First-principles data

Formula	Symmetry	Theory	Remark	Formation energy [eV per atom]	experiment
corundum-type gallia	-	LAK	doubtful: it includes the strain energy of another functional's geometry	-2.17	Ga2O3 (C2/m): formation enthalpy -1080 kJ/mol
Fe2Ca2P2CN	Imma	HSE06	-	-0.49	-
LiAg5Sc2Bi4	C2/m	PET-MAD-S 1.6 (machine-learned potential)	-	-0.23	-
Mg4AuZn3	R-3m	BEEF-vdW	doubtful: it includes the strain energy of another functional's geometry	-0.21	-
Sn3BaO4	P-62c	HSE06	-	-1.69	-
In3Al2N2P3	R3m	r2SCAN	-	-0.38	-
TiNb2Mo	F-43m	PET-OMat-S (machine-learned potential)	-	0.00	-
GaAlGe4Sb2	I-4	LDA	-	0.04	-
Cs2Sr2STe2	C2/m	r2SCAN	-	-1.66	-
HfZrS3Se	C2/m	MACE-MPA-0+D3(BJ) (machine-learned potential)	-	-1.60	-
CoCuAl	P21/m	r²SCAN+rVV10	doubtful: it includes the strain energy of another functional's geometry	-0.16	-
Pb4SrSeS4	Imm2	PBEsol	-	-0.88	-
Ti2NbSn	Cmcm	vdW-DF3-opt2	doubtful: it includes the strain energy of another functional's geometry	-0.34	-
Zn3MgGe2O8	R-3m	HSE06	doubtful: it includes the strain energy of another functional's geometry	-1.84	-
Hg3STe2	C2	PBEsol	-	-0.12	-
Ni4CaSr7	P1	PET-OMat-S (machine-learned potential)	-	-0.05	-